Computed values

CsRbO2Cl (010) surface (space group Cm), film thickness 7.3 Å by r²SCAN+D3(BJ) (remark: doubtful: the cells may differ in a second way, such as a distortion that only some of them made, so their differences needn't come from the stated change) → workfunction 3.95 eV
BeCd3S2Te2 (11-20) surface (space group R3m), film thickness 6.3 Å by DFT (PBEsol) → E_surf 0.33 J/m²
zinc telluride (space group P6422), magnesium-for-zinc substitution (Mg_Zn), 1/12 substitution by HSE12s → theoretical largest gap near E_F 1.505 eV, theoretical occupied-unoccupied gap 1.505 eV [expt.: undoped ZnTe (phase not stated): band gap = 2.37 eV (80 K, direct)]
Ca2PtAu (space group P21/m) by HISS → DOS near E_F (about ±0.2 eV) 0.266 states/eV per atom
KLi6IrO6 (space group R-3m), neutral native oxygen interstitial (O_i), 28-atom supercell by r2SCAN meta-GGA → DOS near E_F (about ±0.4 eV) 0.172 states/eV per atom, spin polarization ratio near the Fermi energy -93.64 %, net spin magnetic moment per cell 4 Bohr magnetons, maximum local spin moment 1.080 Bohr magnetons
BaInTeO6 (space group P312) by DFT (PBEsol) → bulk modulus B 78 GPa
CaY2As2 (space group P4/mbm) by r2SCAN meta-GGA → theoretical E_gap 0.00 eV
Sc2NiIn (space group P4/mmm) by DFT (PBEsol) → DOS near E_F (about ±0.2 eV) 0.670 states/eV per atom, mean magnitude of the group velocity on the Fermi surface 4.026 10⁵ m/s
Hf2Zr2SSe7 (space group P3m1), tellurium-for-selenium substitution (Te_Se) (site 2 of 7), 1/28 substitution by r²SCAN+D3(BJ) → lattice parameter a 3.761 angstrom, lattice parameter c 24.71 angstrom, average distance from the impurity site to the 3 nearest atoms 2.899 angstrom, per-atom volume change ΔV/V_0 0.789 %
CoRuCu10 (space group Cm) by HSE12 (remark: doubtful: the reference from which the result counts may be unsound) → mixing energy relative to CoCu5 and RuCu5 in the Amm2 structure 15.39 meV per atom
A15 Nb3Sn (space group Pm-3n) by DFT-LDA → DOS near E_F (about ±0.4 eV) 1.161 states/eV per atom
BaHBr2 (space group P2/m), neutral missing barium atom (v_Ba) (16-fold site), 32-atom host supercell, chemical potentials taken from the elemental phases by DFT (PBEsol) → ΔE_f 9.03 eV
MgTiPdIn (space group P4mm), neutral In vacancy, 32-atom cell by HSE06 hybrid DFT → DOS near E_F (about ±0.4 eV) 0.541 states/eV per atom
VMoO5 (space group P4/n), Fe substituting for V, 1 in 4 by r²SCAN+rVV10 (remark: doubtful) → theoretical largest gap near E_F 0.570 eV [expt.: undoped VMoO5 (P4/n): optical gap = 0.9 eV (direct allowed plot, lower of two edges, photoacoustic spectroscopy)]
La2Y3 (11-20) surface (space group R-3m), film thickness 3.6 Å by DFT (PBEsol) (remark: doubtful: the cells may differ in a second way, such as a distortion that only some of them made, so their differences needn't come from the stated change) → E_surf 1.12 J/m²
double perovskite Ba2CdTeO6, neutral cadmium-on-barium antisite (Cd_Ba), 30-atom host supercell, chemical potentials taken from the elemental phases by r²SCAN+D3(BJ) (remark: doubtful: the cell's symmetry or starting geometry may have kept it from a lower structure) → ΔE_f 6.42 eV
KTlCu2Cl4 (010) surface (space group I222), film thickness 11.0 Å by HSE06 hybrid DFT → ionization potential 6.81 eV
CsCr5Se8 (space group C2/m), neutral missing chromium atom (v_Cr) (site 3 of 3), 28-atom supercell by r2SCAN meta-GGA → net spin magnetic moment per cell 24 Bohr magnetons, maximum local spin moment 3.148 Bohr magnetons
Ru5Al6 (space group C2/m) by HSE06 hybrid DFT → DOS near E_F (about ±0.4 eV) 0.388 states/eV per atom
NiLiK₂F₆ (space group Fm3̄m), Rb atom occupying a K lattice site, 1 in 6 by HISS → net spin magnetic moment per cell 3 Bohr magnetons, maximum local spin moment 0.859 Bohr magnetons
Ba2Ta5Nb3O12 (space group Fmmm) by vdW-DF-C09 → DOS near E_F (about ±0.4 eV) 0.235 states/eV per atom
Hf4IrAs (101) surface (space group P4/mcc), film thickness 4.2 Å by DFT (PBEsol) → E_surf 1.88 J/m²
B2 ruthenium aluminide (space group Pm-3m), titanium-for-ruthenium substitution (Ti_Ru), 1/16 substitution by DFT (PBEsol) → substitution energy -0.01 eV
Sc2GeO5 (space group I41/amd) by mBJ → m_e* 0.78 mₑ